{"compound": "CaCrCuAs2", "space_group": "I-4m2", "method": "r²SCAN+SOC", "chromium orbital moment m_orb for S ∥ c [Bohr magnetons]": -0.014, "arsenic orbital moment m_orb for S ∥ c [Bohr magnetons]": 0.002, "orbital moment of Cr for a-axis magnetisation [Bohr magnetons]": -0.015, "orbital moment of As for a-axis magnetisation [Bohr magnetons]": 0.004}
{"compound": "MnPtTiO6", "space_group": "P-31c, #163", "method": "r²SCAN+SOC", "manganese orbital moment m_orb for S ∥ c [Bohr magnetons]": 0.003, "m_orb(Mn) for M ∥ [1 −1 0] [Bohr magnetons]": 0.011}
{"compound": "Zr3FeAl3Sn2", "space_group": "P-62m, #189", "method": "r²SCAN+SOC", "iron orbital moment m_orb for S ∥ c [Bohr magnetons]": 0.036, "orbital moment of Fe for a-axis magnetisation [Bohr magnetons]": 0.045}
{"compound": "La2AlVO6", "space_group": "P2_1/c, #14", "method": "r²SCAN+SOC", "orbital moment μL of V for spins parallel to [1 0 0.06] [Bohr magnetons]": -0.035}
{"compound": "MnRuZn2", "space_group": "P4/mmm", "method": "r²SCAN+SOC", "manganese orbital moment m_orb for S ∥ c [Bohr magnetons]": 0.022, "ruthenium orbital moment m_orb for S ∥ c [Bohr magnetons]": 0.024, "orbital moment of Mn for a-axis magnetisation [Bohr magnetons]": 0.015, "orbital moment of Ru for a-axis magnetisation [Bohr magnetons]": 0.030}
{"compound": "TiMnCo2Ir2In2", "space_group": "P-4m2", "method": "r²SCAN+SOC", "orbital moment of Co for a-axis magnetisation [Bohr magnetons]": 0.028, "orbital moment of Ir for a-axis magnetisation [Bohr magnetons]": -0.015}
{"compound": "NiRh4Pt3", "space_group": "I4/mmm, #139", "method": "r²SCAN+SOC", "nickel orbital moment m_orb for S ∥ c [Bohr magnetons]": 0.039, "rhodium orbital moment m_orb for S ∥ c [Bohr magnetons]": 0.051}
{"compound": "CrMnGaC", "space_group": "P-3m1, #164", "method": "r²SCAN+SOC", "orbital moment μL of Cr for spins parallel to [0.50 1 −0.33] [Bohr magnetons]": -0.009, "orbital moment μL of Mn for spins parallel to [0.50 1 −0.33] [Bohr magnetons]": 0.008, "orbital moment μL of Cr for spins parallel to [0.50 1 0.12] [Bohr magnetons]": 0.004, "orbital moment μL of Mn for spins parallel to [0.50 1 0.12] [Bohr magnetons]": 0.008}